Calculated properties

Within rev-vdW-DF2//r2SCAN+rVV10, the reaction La(CH3)* + F* + CH4(g) → La(CH3)2* + HF(g) at a top La atom (originally bonded to 9 F) on LaF3(0001) (1.33 nm² cell) (remark: not checked against measurements) is found to have a reaction energy of the ligand's uptake of 2.98 eV.
Within optB88-vdW on rev-vdW-DF2 geometries, an ordered monolayer of the alcohol C4H10O (R-OH → RO* + ½ H2, R = butyl) on adsorbate-free Cu(111) surface (molecules packed at 4.55 per nm², 1 to a cell) (remark: this kind of calculation missed its lab check; such changes were mostly too negative; noisy by about 0.05 eV) is found to have a change in work function on coating of -1.60 eV.
Within r2SCAN+rVV10//PBE0-D3(BJ), the gas-phase reaction CH3C(CH2)NCCH2 → CH2CCH2 + CH2CNH (remark: not checked against measurements) is found to have a reaction enthalpy at 298 K of 141.5 kJ/mol.
Within r²SCAN, an In atom (bonded to 5 O; 3.83 Å from the defect) at interstitial H (charge -1; as a hydroxyl; nearest metals Zn at 2.4 Å, Ga at 2.4 Å, Zn at 2.7 Å, In at 3.1 Å and In at 3.3 Å) in InGaZnO4 in the amorphous state (remark: not checked against measurements; a learned potential made the glass; metals trap two of the electrons, and in HSE06 such forms are almost never as stable as charge +1; includes a lasting rearrangement of the glass; without the cell's charged background, about 0.2 eV higher per unit of positive charge; with the core hole its sign may differ) is found to have an initial-state In 1s binding-energy shift (relative to its element's mean in the defect-free film) of 0.29 eV and an initial-state In 1s binding-energy shift (relative to the same atom without the defect) of 0.19 eV.
the Σ17 (334)[1-10] symmetric tilt grain boundary in CsCl-type RuAl was studied in r²SCAN, where its shortest Al-Al distance equals 2.44 Å, its shortest Al-Ru distance equals 2.39 Å and its shortest Ru-Ru distance equals 2.29 Å.
the gas-phase ion-pair formation e⁻ + GeMe3Et → GeMe2Et⁺ + CH3⁻ + e⁻ was studied in PBE0-D3(BJ)//ωB97X-D3(BJ) (remark: not checked against measurements), where its thermochemical threshold energy at 0 K equals 9.59 eV.
Within LAK on r2SCAN geometries, a metal with a share of the trapped electrons at interstitial H (charge -1; with two electrons trapped on metals) in amorphous In-Zn oxide (In:Zn = 2:1) (remark: such values missed their lab check, which had only other elements; a learned potential made the glass; most sites may ionize in a larger cell; some sites aren't minima in HSE06; most sites include a lasting rearrangement of the glass; most sites are probably less stable than at charge +1) is found to have a size of the quadrupole coupling C_Q of ¹¹⁵In (mean over the 4 sites where it's bonded to 5 O) of 137 MHz.
Within HSE06 ΔSCF on r2SCAN geometries, an Al–C defect pair (Al_Si–C_i) in Si (elemental silicon) (charge -1, atom: Si with 1 C at 1.80 Å, 3 Si at 2.33 to 2.44 Å and 1 Al at 2.63 Å, 1.8 Å from the defect) (remark: such values missed their lab check; one k-point can split like atoms by about 0.3 eV; the frozen core may make Si's shifts 10 to 20% too large) is found to have a core-level Si 2p binding-energy shift (relative to the perfect crystal) of -0.21 eV.
Within CCSD(T) with measured sublimation enthalpies and rev-vdW-DF2's formation energy of the solid, the reaction 2 NiCp2(g) + SiH3CH3(g) → Ni2Si(s) + 4 CpH(g) + 1/2 C2H4(g) is found to have a reaction enthalpy at 298 K of -1.30 eV.
the reaction Ru(dmbd)* → Ru(CH3C(CH)C(CH2)CH3)* + H* on Ru(0001) (dmbd: 2,3-dimethylbutadiene) was studied in harmonic transition-state theory on optB88-vdW//rev-vdW-DF2 (remark: the same calculation in rev-vdW-DF2 missed its lab check on barriers), where its log10 of the forward rate constant in s⁻¹ (200 °C) equals 7.8, its log10 of the forward rate constant in s⁻¹ (300 °C) equals 8.5, its log10 of the forward rate constant in s⁻¹ (400 °C) equals 9.0 and its log10 of the backward rate constant in s⁻¹ (300 °C, per site at unit coverages) equals 7.9.
the Mo_Ni defect 0.7 Å beneath the Si-terminated (111) surface of NiSi2 was studied in rev-vdW-DF2 (remark: this method missed its lab check on pure metals), where its substitution energy (Mo taken from solid Mo, Ni returned to ferromagnetic solid Ni) equals 1.57 eV and its segregation energy (from the like site 3.8 Å deep, negative if this site is favored) equals -0.33 eV.
Within transition-state theory with Eckart tunneling on ωB97M-V//ωB97X-D3(BJ), the gas-phase ligand exchange TiCpCl3 + AlH3 → TiHCpCl2 + AlH2Cl (remark: not checked against measurements; in ωB97M-V at 300 °C it's limited by collisions, so only an upper bound; overstated, as the saddle lies below the reactants) is found to have a log10 of the rate constant in cm³ molecule⁻¹ s⁻¹ (100 °C, high-pressure limit) of -9.4, a log10 of the rate constant in cm³ molecule⁻¹ s⁻¹ (200 °C, high-pressure limit) of -9.3, a log10 of the rate constant in cm³ molecule⁻¹ s⁻¹ (300 °C, high-pressure limit) of -9.3 and a log10 of the rate constant in cm³ molecule⁻¹ s⁻¹ (400 °C, high-pressure limit) of -9.6.
Within r2SCAN+rVV10, wurtzite GaN containing 33.3 at.% yttrium relative to total cations ((0001) film, +3% biaxial strain, one Ga32Y16N48 SQS) is found to have an effective coordination number of Ga of 3.9, a mean bond length of Ga of 1.995 Å, an effective coordination number of Y of 4.2, a mean bond length of Y of 2.266 Å, an effective coordination number of N of 3.6 and a mean bond length of N of 2.047 Å.
aniline adsorbed on hydroxylated monoclinic ZrO2(-111), with 4.5 bridging OH per nm² (not dissociated, surface concentration 0.75E14 cm-2) was studied in HSE06-D3//r2SCAN+rVV10 (remark: not checked against measurements; a bond of the surface opens), where its adsorption energy (negative if bound) equals -1.72 eV.
The reaction 1/2 H2(g) → H(surface) on initially bare diamond(100), with symmetric dimers (2×1), after adsorbing 4.0 H per nm² (1.01 nm² cell) was studied in rev-vdW-DF2//r2SCAN+rVV10 (remark: r2SCAN+rVV10 missed its lab check on metals; r2SCAN+rVV10's magnetism here may be an artefact), where its mean reaction energy (from zero up to this coverage) equals -1.96 eV and its mean reaction energy (from 2.0 per nm² up to this coverage) equals -1.95 eV.
Within r2SCAN with a full core hole, an O atom (of a hydroxyl; neighbours In at 2.13 Å (which has 6 O), In at 2.27 Å (6 O), In at 2.30 Å (6 O); H at 1.003 Å; 1.0 Å from the defect) at interstitial H (charge +1; as a hydroxyl; nearest metals In at 2.5 Å, In at 2.7 Å, In at 2.7 Å, In at 2.9 Å and In at 3.0 Å) in amorphous In-Ga oxide (In:Ga = 3:1) (1 eV broadening, energy scale calibrated to ZnO's measured peak) (remark: such values missed their lab check; a learned potential made the glass; includes a lasting rearrangement of the glass) is found to have an onset of the O K-edge absorption (where the cross-section reaches 0.25 Mb) of 533.51 eV, a centroid of the O K-edge absorption (over 528 to 548 eV) of 539.15 eV, a peak energy of the O K-edge absorption (1st of 2 peaks) of 535.3 eV and a peak energy of the O K-edge absorption (2nd of 2 peaks) of 539.5 eV.
Within rev-vdW-DF2, a 4-layer stack of InSe in AbbA BccB CaaC BccB stacking (stacking written from the bottom layer up, anion sites capitalized) (remark: not checked against measurements) is found to have a spacing between the facing atomic planes of layers 1 and 2 (from the bottom) of 3.011 Å, a spacing between the facing atomic planes of layers 2 and 3 (from the bottom) of 3.008 Å and a spacing between the facing atomic planes of layers 3 and 4 (from the bottom) of 3.011 Å.
Within r2SCAN + T-matrix and Boltzmann transport, a Cl atom occupying a N lattice site (Cl_N) in c-boron nitride (q = +1, 1 unpaired spin, defect density 1e20 cm⁻³, without phonon-carrier scattering) (remark: this method missed its lab check on dopants that give free carriers; the defect's scattering is probably a little low; leaves out scattering by the defect's spin or reorientation) is found to have a mean phonon-defect scattering rate from the force-constant change alone (3 THz) of 0.074 ns⁻¹, a mean phonon-defect scattering rate from the force-constant change alone (4 THz) of 0.25 ns⁻¹, a mean phonon-defect scattering rate from the force-constant change alone (6 THz) of 1.4 ns⁻¹, a mean phonon-defect scattering rate from the force-constant change alone (8 THz) of 5.1 ns⁻¹, a mean phonon-defect scattering rate from the force-constant change alone (12 THz) of 38 ns⁻¹ and a mean phonon-defect scattering rate from the force-constant change alone (16 THz) of 130 ns⁻¹.
Within r²SCAN, the Σ17(223)[1-10] symmetric tilt grain boundary of fcc rhodium is found to have a radius of the largest interstitial hole, to the nearest nucleus of 2.08 Å.
Within HSE06 on r2SCAN geometries, an In atom (bonded to 5 O; to 6 O without the defect; 3.41 Å from the defect) at an O vacancy (charge +2; the missing O was bonded to 2 In and 1 Ga; nearest metals Ga at 2.0 Å, In at 2.0 Å, In at 2.9 Å, In at 3.4 Å and Ga at 3.5 Å) in amorphous In-Ga-Zn-O (In:Ga:Zn = 1:2:1) (remark: such values missed their lab check, which had only other elements; a learned potential made the glass; includes a lasting rearrangement of the glass) is found to have a quadrupole coupling C_Q of ¹¹⁵In of -290 MHz.
Within DLPNO-CCSD(T)/CBS//B3LYP-D4 plus ωB97M-V/SMD solvation, the aqueous cleavage of the Si-O bond of Si(OH)2-O in the ring Si(OH)2O(Si(OH)2O) (a cluster model of strained SiO2) by F⁻ (3 further explicit waters, etchant at 1 mol/L, associative path) (remark: this method missed its lab check; the change with temperature is unreliable) is found to have a log10 of the Eyring rate per bond in s⁻¹ (80 °C, 1 mol/L of etchant) of 7.1.
Within transition-state theory on HSE06-D3(BJ)//r2SCAN+rVV10, the reaction [C8H11O2Si]* + Ru(tmm)(CO)3 → [C8H11O2Si]Ru(tmm)(CO)2* + CO (Ru(tmm)(CO)3 = tricarbonyl(trimethylenemethane)ruthenium) at a full inhibitor layer of trimethoxy(phenyl)silane (bound by SiPh(OMe)3 + H* → SiC8H11O2* + CH4O; 2.1 per nm²), less one molecule per cell, on amorphous SiO2 with 4.1 OH per nm² (1.45 nm² cell, gas at 10 Pa) (remark: not checked against measurements; an unconfirmed saddle; one patch of a glass that a learned potential made; the reference layer relaxed to a lower form; the slab has a lower form; with estimated vibrations) is found to have a log10 of the rate constant of the reaction from the adsorbed state in s⁻¹ (250 °C) of -11.4.
The reaction O-H* + Hf(NMe2)4 → O-Hf(NMe2)3* + HNMe2 (Hf(NMe2)4 = tetrakis(dimethylamido)hafnium) at a full inhibitor layer of hexamethyldisilazane (bound by SiMe3(NHSiMe3) + H* → SiC3H9* + SiC3H11N; 2.5 per nm²) on a-HfO2 with an OH site density of 6.7 sites/nm² (1.19 nm² of surface per supercell) was studied in r2SCAN+rVV10 (remark: not checked against measurements; a surface atom is drawn up, over an unknown barrier; one patch of a glass that a learned potential made), where its reaction energy (from the separated reactants to the adsorbed products) equals -0.55 eV and its reaction energy (from the separated reactants to the separated products) equals -0.04 eV.
A F–F defect pair (F_N–F_N) in GaN (gallium mononitride) (charge 0, atom: Ga with 1 F at 1.91 Å, 2 N at 1.95 Å and 1 Ga at 2.45 Å, 1.9 Å from the defect) was studied in r²SCAN, where its Bader charge of Ga (ground state) equals 1.06 e and its change in the Bader charge of Ga (from the perfect crystal) equals -0.55 e.